Computed values

Crystal  Space group  System  Functional  Theoretical band gap [eV]
Ti4PtZn  Cmmm  in the unit cell of Hf4PtZn  WC  0.00
ordered Cd0.25Hg0.75S  P-43m  -  HSE12  1.11